(-111) face of monoclinic-phase HfO2 hydroxylated to 2.3 terminal and 2.3 bridging OH nm⁻² with 2.3 coadsorbed H2O nm⁻², Sn atom (in C6H18N3Sn; bonded to 3 N, and to 3 O of the surface) of the adsorbed product of the step O-H* + Sn(NMe2)4 → O-Sn(NMe2)3* + HNMe2, coverage 0.76 per nm² | PBEsol ΔSCF on r2SCAN+rVV10 geometries (remark: not checked against measurements; the product may have lower forms) | core-level Sn 3d5/2 binding-energy shift (relative to Sn bonded to 4 N in gaseous Sn(NMe2)4) -0.50 eV